DFT results

compound; symmetry; functional; remark; formation energy [eV atom⁻¹]
InGa3Al2Sb6; Cm; PBEsol+D3; doubtful: it includes the strain energy of another functional's geometry; -0.10
Cs2SrCaCl6; Fm-3m; HSE06; -; -2.43
Sc2Ni2Zn; Immm; MS-PBEl; doubtful: it includes the strain energy of another functional's geometry; -0.50
NiCr2SnO6; R3; PBEsol; -; -1.59
Pt5Au; P4/mmm; PBEsol; -; 0.03
BaSrTiNbO6; F-43m; LDA; doubtful: it includes the strain energy of another functional's geometry; -3.40
Rh2CdIn3; Fmmm; PET-MAD-S 1.6 (machine-learned potential); -; -0.40
ScZrP2; P4/mmm; RPA@r2SCAN; -; -1.55
SnWMoSe6; Cm; r2SCAN; doubtful: it includes the strain energy of another functional's geometry; -0.40
V2TiReS8; Pmm2; rVV10; -; -1.00
Mg2HfZrRh4; P4/mmm; LDA; -; -0.83
Ag2Cu3Zn; P4/mmm; PBEsol; -; 0.03